At the LDA level, MoVS4 (space group P-6m2) (+2% biaxial strain in the (0001) plane) shows a D(E) averaged from about 0.2 eV below to about 0.2 eV above EF of 0.448 states/eV per atom, a spin polarisation of the electronic states near the Fermi level of -30.19 % and a largest local magnetic moment (spin contribution) of 0.486 μB. At the PBEsol level, LaNiLi (space group P-62m) shows a D(E) averaged from about 0.2 eV below to about 0.2 eV above EF of 0.626 states/eV per atom. According to vdW-DF-C09, AlZrN2 (space group P-3m1) (with the lattice vectors of AlMoN2) has a D(E) averaged from about 0.2 eV below to about 0.2 eV above EF of 0.206 states/eV per atom and an average Fermi velocity of 7.949 10⁵ m/s. At the AM05 level, B2 TiCo (space group Pm-3m) (-1.5% uniaxial strain along [111]) (remark: doubtful) shows a D(E) averaged from about 0.2 eV below to about 0.2 eV above EF of 1.346 states/eV per atom, an average Fermi velocity of 3.274 10⁵ m/s, an energy relative to the unstrained structure of 1.579 meV per atom and a uniaxial stress (tension positive) of -2.730 GPa.